Computed values

When the reaction Ir(Me-amd)(CO)$_{2}$* → Ir(CH$_{3}$NC(CH$_{3}$)NCH$_{2}$)(CO)$_{2}$* + H* on Ir(111) precovered with 23.6 B per nm² (1.61 nm² cell, Me-amd: N,N'-dimethylacetamidinate) is calculated with r2SCAN+rVV10//rev-vdW-DF2 (remark: this method puts whole depositions too far uphill; the surface itself rearranges; the layer rearranges into a higher form than its reference, and a lower one may exist; the search may have missed a lower arrangement of the layer), the reaction energy E$_{rxn}$, non-interacting separate adsorbates is -2.50 eV.
We ran r2SCAN+rVV10//rev-vdW-DF2 on CO* → C* + O* at the Si-terminated NbSi$_{2}$(10$\bar{1}$2) surface covered beforehand by 13.7 Si per square nanometre (1.53 nm² cell) (remark: not checked against measurements; the surface itself rearranges; the layer has a lower arrangement that the search missed) and found that its reaction energy E$_{rxn}$, non-interacting separate adsorbates is -1.47 eV.
When the reaction O-H* + ZrI4 → O-ZrI3* + HI (first ligand exchange) on hydroxylated m-HfO$_{2}$($\bar{1}$11) surface with 2.3 nm⁻² terminal and 2.3 nm⁻² bridging OH (1.31 nm² cell) is calculated with HSE06-D3(BJ)//r2SCAN+rVV10 (remark: not checked against measurements; other bonds change too), the reaction energy from separated reactants to separated products is -2.29 eV, the energy change on going from infinitely separated reactants to surface-bound products, before any desorb is -3.16 eV and the E$_{des}$ of the gas-phase product is 0.87 eV.
When CHNH_ads → CH_ads + NH_ads on ScSi(010) (Sc/Si-term., c < a < b) is calculated with rev-vdW-DF2 (remark: not checked against measurements), the reaction energy E$_{rxn}$, non-interacting separate adsorbates is -0.13 eV.
We ran RPBE//rev-vdW-DF2 on the reaction AlH(dmap)* → AlH* + dmap* on Al/Cu-terminated η2-CuAl(001) (axes b < c < a) (dmap: 1-dimethylamino-2-propoxide) (remark: this method puts whole depositions too far uphill) and found that its reaction energy E$_{rxn}$, non-interacting separate adsorbates is 0.50 eV.
When the ligand transfer F* + BCl3 → Cl* + BFCl2, which hands Cl to a top In atom (originally bonded to 6 F; already with 2 Cl in place of as many F) on InF$_{3}$(01$\bar{1}$2) (1.17 nm² cell) is calculated with ωB97M-V//r2SCAN+rVV10 (remark: not checked against measurements; other bonds change too), the E(adsorbed products) − E(separated reactants) is -1.26 eV.
We ran r2SCAN+rVV10//rev-vdW-DF2 on N$_{2}$O* → N$_{2}$* + O* on ethylbenzene-precovered Mo(110) (1.7 molecules/nm²) (1.75 nm² cell, PhEt: ethylbenzene) (remark: not checked against measurements; it may split as it lands; the search may have missed a lower arrangement of the layer) and found that its reaction energy E$_{rxn}$, non-interacting separate adsorbates is -3.46 eV.
We ran ωB97M-V//r2SCAN+rVV10 on the reaction OH* + HCOOH → O2CH* + H2O (surface group's replacement) on hydroxylated bixbyite In$_{2}$O$_{3}$(111) with 3.4 bridging OH/nm² (1.78 nm² cell) (remark: not checked against measurements; the product isn't quite the equation's) and found that its reaction energy from separated reactants to separated products is -0.88 eV, its reaction energy excluding product desorption (separated reactants to adsorbed products) is -1.57 eV and its desorption energy of the gas-phase product is 0.69 eV.